{"compound": "the aqueous oxidation of the Si-Sb bond of SiH2(OH)-SbH2 (a cluster model of antimony-doped silicon) by ClO⁻", "system": "3 further explicit waters, etchant at 1 mol/L, a second alternative to the lowest path found, multistep oxidation", "method": "ωB97M-V/C-PCM//B3LYP-D4", "remark": "this method missed its lab check; only the oxidant's O transfer was searched, and its Cl transfer may be much faster", "ΔG‡ at 25 °C (maximum rise in G from the reactants or any prior minimum) [kJ/mol]": 33.0}
{"compound": "MgO", "space_group": "Fm-3m", "system": "Ni on Mg's site, charge 0, spin 1, about Oh symmetry, nucleus: Ni with 6 O at 2.11 Å, part of the defect and with the most spin", "method": "r2SCAN on HSE06 geometries", "spin density integrated over the atom's Voronoi cell [electrons]": 1.660}
{"compound": "reaction 3 AlH3(N(CH3)3)(g) + WF6(g) → W(s) + 3 AlHF2(g) + 3 N(CH3)3(g) + 3 H2(g)", "method": "CCSD(T) with measured sublimation enthalpies", "enthalpy change of the reaction at 298 K [eV]": -4.86}
{"compound": "VAl3", "space_group": "I4/mmm", "system": "D022 structure, in shear on (001) along [110], other stresses relaxed", "method": "r2SCAN meta-GGA", "remark": "not checked against measurements; run without spin, though a magnetic state lies lower at the highest stress; in r2SCAN an instability sets in before the peak", "engineering shear strain γ at the ideal shear strength [%]": 24.5}